Simulation summary

compound; symmetry; system; functional; remark; E_f [eV]
ordered In₀.₃₇₅Ga₀.₁₂₅Al₀.₅Sb; No. 6; neutral V_In defect (site 3 of 3), 32-atom supercell, referenced to the pure elements; DFT-PBEsol; -; 2.08
ordered Cs₀.₅Rb₀.₅MgSb; No. 99; neutral V_Mg defect, 24-atom supercell, referenced to the pure elements; SCAN; doubtful: it includes the strain energy of another functional's geometry; 2.50
BaCu₂GaSe₄; No. 121; neutral Ga_Se defect, 32-atom supercell, referenced to the pure elements; DFT-PBEsol; -; 1.65
Ca₆VO₈; No. 139; neutral v_O defect (5-fold site), 30-atom supercell, referenced to the pure elements; DFT-PBEsol; -; 5.75
Cd₅HgTe₆; No. 146; neutral V_Te defect (site 3 of 4), 24-atom supercell, referenced to the pure elements; DFT (LDA); doubtful: it includes the strain energy of another functional's geometry; 2.55
InAl5As6; R3; neutral In-on-Al antisite (site 3 of 3), 24-atom cell, from the pure elements; DFT-PBEsol; -; 0.63
La₅IrGa₂; No. 55; neutral V_La defect (next to 2 Ir), 32-atom supercell, referenced to the pure elements; PET-MAD-S 1.6 (machine-learned potential); -; 1.75
WMoS4; -; neutral Mo vacancy in a sheet, 24-atom cell, from the pure elements; PET-OMAD-S+D3(BJ) (machine-learned potential); -; 6.23
ordered PtSSe₀.₆Te₀.₄; No. 156; neutral Se_Te defect (site 2 of 2), 45-atom supercell, referenced to the pure elements; rev-vdW-DF2; doubtful: it includes the strain energy of another functional's geometry; -0.45
CaZn₄Al₂; No. 139; neutral Nᵢ defect, 28-atom supercell, referenced to the pure elements; DFT (r2SCAN); -; -0.62
ordered In₀.₇₅Ga₀.₂₅N; No. 115; neutral V_In defect (site 2 of 2), 32-atom supercell, referenced to the pure elements; hybrid DFT (HSE06); doubtful: it includes the strain energy of another functional's geometry; 6.45
In₂AlN₂As; No. 156; neutral Hᵢ defect, 24-atom supercell, referenced to the pure elements; DFT (r2SCAN); -; 0.69
NbW₂MoCo₈; No. 115; neutral V_Co defect (site 1 of 2), 24-atom supercell, referenced to the pure elements; BEEF-vdW; doubtful: it includes the strain energy of another functional's geometry; 1.70
ordered ScSe₀.₈S₀.₂; No. 71; neutral V_Sc defect (site 3 of 3), 30-atom supercell, referenced to the pure elements; DFT (LDA); doubtful: it includes the strain energy of another functional's geometry; 1.24
LaY14Zr; P4/mmm; neutral Zr interstitial, 32-atom cell, from the pure elements; DFT-PBEsol; -; 2.06
CsAgC₂; No. 131; neutral Oᵢ defect, 32-atom supercell, referenced to the pure elements; r2SCAN+rVV10; -; -1.80
Al₇As₅Sb₂; No. 160; neutral V_Al defect (site 6 of 7), 42-atom supercell, referenced to the pure elements; DFT (r2SCAN); -; 2.00
Ba₂Au₆Ge₃; No. 157; neutral V_Ge defect, 33-atom supercell, referenced to the pure elements; TM; doubtful: it includes the strain energy of another functional's geometry; 0.95
Bi₅S₈; No. 216; neutral Biᵢ defect, 26-site supercell, μ_Bi at the Bi-rich limit; hybrid DFT (HSE06); doubtful: it includes the strain energy of another functional's geometry; -1.89
IrCo5Al2; Amm2; neutral Co-on-Al antisite (site 1 of 2), 32-atom cell, from the pure elements; DFT-PBEsol; doubtful: the cells may differ in a second way, such as a distortion that only some of them made, so their differences needn't come from the stated change; 0.99
HfRe3S4Te4; R3m; neutral Te-on-Re antisite, 24-atom cell, from the pure elements; hybrid DFT (HSE06); doubtful: it includes the strain energy of another functional's geometry; 3.84
ordered Ge₀.₅Si₀.₅C; No. 160; neutral V_Ge defect, 28-atom supercell, referenced to the pure elements; r2SCAN+D3(BJ); -; 4.46
Ba2InGa3Ge4; P-4m2; neutral Ga vacancy (5-fold site), 30-atom cell, from the pure elements; PET-MAD-S 1.6 (machine-learned potential); -; 0.76
MgSc₂Hf; No. 166; neutral V_Mg defect, 36-atom supercell, referenced to the pure elements; DFT-PBEsol; doubtful: it relaxed to a cell whose proportions differ from the given one's by over 8%; 1.50
Ti₄Co₃Pd; No. 166; neutral V_Pd defect, 32-atom supercell, referenced to the pure elements; DFT (r2SCAN); doubtful; 1.72
Y₄RuIr₂; No. 166; neutral Irᵢ defect, 28-atom supercell, referenced to the pure elements; DFT (r2SCAN); -; -1.11
ordered K₀.₅Na₀.₅InI₂; No. 10; neutral In_Na defect, 32-atom supercell, referenced to the pure elements; PET-MAD-S 1.6 (machine-learned potential); -; 1.83
CaSc₂In₉; No. 123; neutral Hᵢ defect, 24-atom supercell, referenced to the pure elements; MS-PBEl; doubtful: it includes the strain energy of another functional's geometry; 0.64
ZrCoGa₂; No. 63; neutral Ga_Co defect, 32-atom supercell, referenced to the pure elements; DFT (r2SCAN); -; 0.28
Mn₂Pd₄InSn; No. 166; neutral Sn_Mn defect, 32-atom supercell, referenced to the pure elements; DFT-PBEsol; -; -0.10
Y₈Si₃PTe₄; No. 166; neutral Siᵢ defect, 32-atom supercell, referenced to the pure elements; DFT-PBEsol; -; 2.02
KCuH₂; No. 12; neutral V_Cu defect, 32-atom supercell, referenced to the pure elements; DFT-PBEsol; -; 1.41